Computed values

Within HSE06, Ba5SSe4 [Immm, #71] is found to have an enthalpy of formation of -2.30 eV/atom.
Within MACE-MPA-0 (machine-learned potential), Cu4Cd2Ge2SeSTe6 [Cm] is found to have an enthalpy of formation of -0.25 eV/atom.
Within LDA, ZnCd3STe3 [R3m, #160] (remark: doubtful: it includes the strain energy of another functional's geometry) is found to have an enthalpy of formation of -0.33 eV/atom.
Within PBEsol, intermetallic TaPt8 [I4/mmm, #139] is found to have an enthalpy of formation of -0.42 eV/atom.
GaZnIrFe2RuTi2 [I212121, #24] was studied in r²SCAN (remark: doubtful: it includes the strain energy of another functional's geometry), where its enthalpy of formation equals -0.40 eV/atom.
Within HSE06, Mg3ZnHgSTe4 [Cm] is found to have an enthalpy of formation of -0.81 eV/atom.
Within r²SCAN, intermetallic Ba2Rh2Zn [R-3m, #166] is found to have an enthalpy of formation of -0.34 eV/atom.
zirconium lead oxide (Zr2PbO2) [I4/mmm, #139] was studied in HSE06, where its enthalpy of formation equals -2.16 eV/atom.